{"compound": "4H-carborundum", "space_group": "P6₃mc, hexagonal", "system": "fluorine-for-carbon substitution, 4H polytype, charge +2, spin 1/2, on the quasi-cubic site of C, about Cs symmetry, nucleus: Si with 4 C at 1.87 to 1.91 Å, 2.88 Å from the atom with the most spin, mean of 2 alike", "method": "DD-PBE0 on HSE06 geometries", "remark": "this charge is never the stable one; rough, as it's sensitive to the k-mesh; the isotropic part lacks core polarization", "isotropic hyperfine interaction with the ²⁹Si nucleus [MHz]": -29.4, "anisotropic ²⁹Si hyperfine constant b (A∥ = a + 2b) [MHz]": -1.23}
{"compound": "diamond cubic elemental silicon", "space_group": "Fd3̄m, cubic", "system": "substitutional cobalt impurity, charge -1, spin 1, about Cs symmetry, nucleus: Si with 4 Si at 2.34 to 2.36 Å, 3.9 Å from the atom with the most spin", "method": "HSE06 hybrid DFT", "remark": "the isotropic part lacks core polarization", "isotropic hyperfine interaction with the ²⁹Si nucleus [MHz]": -9.78, "anisotropic ²⁹Si hyperfine constant b (A∥ = a + 2b) [MHz]": -1.26}
{"compound": "α-quartz silicon(IV) oxide", "space_group": "P3₂21, trigonal", "system": "nitrogen interstitial, charge 0, spin 1/2, about C1 symmetry, nucleus: Si with 3 O at 1.60 to 1.61 Å and 1 N at 1.74 Å, 2.41 Å from the atom with the most spin", "method": "DD-PBE0 on HSE06 geometries", "remark": "the isotropic part lacks core polarization", "isotropic hyperfine interaction with the ²⁹Si nucleus [MHz]": 18.4, "anisotropic ²⁹Si hyperfine constant b (A∥ = a + 2b) [MHz]": 0.92}
{"compound": "β-trisilicon tetranitride", "system": "germanium-for-silicon substitution complexed with an oxygen interstitial, charge -1, spin 1/2, about C1 symmetry, nucleus: Si with 1 O at 1.76 Å and 4 N at 1.77 to 1.90 Å, 1.76 Å from the atom with the most spin", "method": "PBEsol on HSE06 geometries", "remark": "this charge is never the stable one; the isotropic part lacks core polarization", "isotropic hyperfine interaction with the ²⁹Si nucleus [MHz]": 23.5, "anisotropic ²⁹Si hyperfine constant b (A∥ = a + 2b) [MHz]": -0.45}